transition-state theory on r²SCAN+rVV10 gives a single Sn adatom at an A step (with a square microfacet) of Os(0001) (remark: this method missed its lab check on barriers; only a scale, as the barrier is under 3 kT) a Γ_hop per path for step descent at 25 °C of 8.4e+10 s⁻¹, a Γ_hop per path for step descent at 100 °C of 1.4e+11 s⁻¹, a Γ_hop per path for step descent at 250 °C of 2.5e+11 s⁻¹ and a Γ_hop per path for step descent at 400 °C of 3.4e+11 s⁻¹.

transition-state theory on PBEsol with r²SCAN+rVV10's prefactor predicts that a Hf monomer at a close-packed step on Mo(110) (remark: the same calculation in r2SCAN+rVV10 missed its lab check on barriers) has a Γ_hop per path for step descent at 25 °C of 2.8e-13 s⁻¹, a Γ_hop per path for step descent at 100 °C of 2.7e-08 s⁻¹, a Γ_hop per path for step descent at 250 °C of 0.013 s⁻¹ and a Γ_hop per path for step descent at 400 °C of 19 s⁻¹.

transition-state theory on PBEsol with r²SCAN+rVV10's prefactor predicts that a Rh monomer at a close-packed step on Ag(100) (remark: the same calculation in r2SCAN+rVV10 missed its lab check on barriers; the adatom is metastable, as it's lower once it enters or rearranges the surface) has a Γ_hop per path for step descent at 25 °C of 8.2e-14 s⁻¹, a Γ_hop per path for step descent at 100 °C of 1.2e-08 s⁻¹, a Γ_hop per path for step descent at 250 °C of 0.0091 s⁻¹ and a Γ_hop per path for step descent at 400 °C of 17 s⁻¹.

transition-state theory on r²SCAN+rVV10 gives a Cr monomer at a close-packed step on Pt(100) (remark: this method missed its lab check on barriers) a Γ_hop per path for step descent at 25 °C of 7.6e-05 s⁻¹, a Γ_hop per path for step descent at 100 °C of 0.18 s⁻¹, a Γ_hop per path for step descent at 250 °C of 1200 s⁻¹ and a Γ_hop per path for step descent at 400 °C of 170000 s⁻¹.

transition-state theory on r²SCAN+rVV10 with PBEsol's prefactor predicts that a lone Mn adatom on stepped Hf(0001) at the B step (triangular microfacet) (remark: this method missed its lab check on barriers; functionals disagree on its spin; the slab's magnetism may be an artefact) has a Γ_hop per path for step descent at 25 °C of 2.4e-05 s⁻¹, a Γ_hop per path for step descent at 100 °C of 0.061 s⁻¹, a Γ_hop per path for step descent at 250 °C of 470 s⁻¹ and a Γ_hop per path for step descent at 400 °C of 66000 s⁻¹.

transition-state theory on PBEsol gives a single Mn adatom at a square-microfacet (A-type) step on the Rh(111) surface (remark: the same calculation in r2SCAN+rVV10 missed its lab check on barriers) a Γ_hop per path for step descent at 25 °C of 7100 s⁻¹, a Γ_hop per path for step descent at 100 °C of 350000 s⁻¹, a Γ_hop per path for step descent at 250 °C of 3e+07 s⁻¹ and a Γ_hop per path for step descent at 400 °C of 3.5e+08 s⁻¹.

transition-state theory on r²SCAN+rVV10 gives a single Bi adatom at a close-packed step of Au(100) (remark: this method missed its lab check on barriers) a Γ_hop per path for step descent at 25 °C of 3.9e-07 s⁻¹, a Γ_hop per path for step descent at 100 °C of 0.0022 s⁻¹, a Γ_hop per path for step descent at 250 °C of 41 s⁻¹ and a Γ_hop per path for step descent at 400 °C of 9500 s⁻¹.

transition-state theory on RPBE with PBEsol's prefactor gives a single Zr adatom at an A step (with a square microfacet) of Ti(0001) (remark: the same calculation in r2SCAN+rVV10 missed its lab check on barriers) a Γ_hop per path for step descent at 25 °C of 3.7e-12 s⁻¹, a Γ_hop per path for step descent at 100 °C of 2e-07 s⁻¹, a Γ_hop per path for step descent at 250 °C of 0.051 s⁻¹ and a Γ_hop per path for step descent at 400 °C of 51 s⁻¹.

transition-state theory on r²SCAN+rVV10 with PBEsol's prefactor predicts that a Sb monomer at a close-packed step on Ta(110) (remark: this method missed its lab check on barriers; the program warned about an electronic state; the slab's magnetism may be an artefact) has a Γ_hop per path for step descent at 25 °C of 7.9e-06 s⁻¹, a Γ_hop per path for step descent at 100 °C of 0.025 s⁻¹, a Γ_hop per path for step descent at 250 °C of 240 s⁻¹ and a Γ_hop per path for step descent at 400 °C of 40000 s⁻¹.

transition-state theory on r²SCAN+rVV10 with PBEsol's prefactor gives a single Fe adatom at a close-packed step of V(110) (remark: this method missed its lab check on barriers; the adatom is metastable, as it's lower once it enters or rearranges the surface; functionals disagree on its spin) a Γ_hop per path for step descent at 25 °C of 8.4e-10 s⁻¹, a Γ_hop per path for step descent at 100 °C of 1.9e-05 s⁻¹, a Γ_hop per path for step descent at 250 °C of 1.8 s⁻¹ and a Γ_hop per path for step descent at 400 °C of 1100 s⁻¹.

transition-state theory on RPBE with PBEsol's prefactor gives a single Mo adatom at a square-microfacet (A-type) step on the Pd(111) surface (remark: the same calculation in r2SCAN+rVV10 missed its lab check on barriers; the adatom is metastable, as it's lower once it enters or rearranges the surface; functionals disagree on its spin; the slab's magnetism may be an artefact) a Γ_hop per path for step descent at 25 °C of 0.00013 s⁻¹, a Γ_hop per path for step descent at 100 °C of 0.28 s⁻¹, a Γ_hop per path for step descent at 250 °C of 1700 s⁻¹ and a Γ_hop per path for step descent at 400 °C of 210000 s⁻¹.

transition-state theory on r²SCAN+rVV10 gives a single Cr adatom at a square-microfacet (A-type) step on the Ir(111) surface (remark: this method missed its lab check on barriers) a Γ_hop per path for step descent at 25 °C of 2.5e+06 s⁻¹, a Γ_hop per path for step descent at 100 °C of 4.1e+07 s⁻¹, a Γ_hop per path for step descent at 250 °C of 9.9e+08 s⁻¹ and a Γ_hop per path for step descent at 400 °C of 5.8e+09 s⁻¹.

transition-state theory on PBEsol predicts that a single Nb adatom at a close-packed step of Nb(110) (remark: the same calculation in r2SCAN+rVV10 missed its lab check on barriers) has a Γ_hop per path for step descent at 25 °C of 2.7e-15 s⁻¹, a Γ_hop per path for step descent at 100 °C of 7.2e-10 s⁻¹, a Γ_hop per path for step descent at 250 °C of 0.0011 s⁻¹ and a Γ_hop per path for step descent at 400 °C of 2.9 s⁻¹.

transition-state theory on PBEsol with r²SCAN+rVV10's prefactor gives a single Pt adatom at a close-packed step of Al(100) (remark: the same calculation in r2SCAN+rVV10 missed its lab check on barriers) a Γ_hop per path for step descent at 25 °C of 8.2e-23 s⁻¹, a Γ_hop per path for step descent at 100 °C of 7.4e-16 s⁻¹, a Γ_hop per path for step descent at 250 °C of 6.2e-08 s⁻¹ and a Γ_hop per path for step descent at 400 °C of 0.0015 s⁻¹.